Simulation summary

Q: What does SCAN give for ZnO (zinc monoxide)?
A: The G (polycrystalline average) is 46.9 GPa, the tensile modulus (isotropic) is 128 GPa, the effective isotropic Poisson ratio is 0.363, the C11 is 222 GPa, the C12 is 128 GPa and the C13 is 114 GPa.
Experimentally, it has a shear modulus of 46.8 GPa (zincite, 298 K, isotropic average), a Young's modulus of 124 GPa (wurtzite, Voigt average from measured single-crystal stiffnesses), a Poisson's ratio of 0.357 (wurtzite, single crystal, 293 K, Hill average from single-crystal constants, ultrasonic pulse), a C11 of 209.7 GPa (single crystal), a C12 of 121.1 GPa (single crystal) and a C13 of 106.1 GPa (wurtzite, 298 K).

Task: estimate the PBEsol result for orthorhombic CaTaO2N (calcium tantalum oxynitride) (space group Pmc2_1, orthorhombic).
Answer: E_f -2.50 eV per atom